| Crystal | Case | Functional | Remark | Cl-H distance at its nearest contact with the surface (before the kick) [Å] | Atoms-in-molecules (AIM) charge on the kicked Cl before the impulse [e] |
|---|---|---|---|---|---|
| OH-bearing amorphous Al₂O₃ in reconstructed form, with HCl added at 3.6 per nm² | recoil ejection of Cl from the surface, kick along the outward normal to the Cl atom, which has no covalent bonds to the surface and is outermost, 1.11 nm² cell at 0 K | r²SCAN | a learned potential made the glass | 1.91 | -0.72 |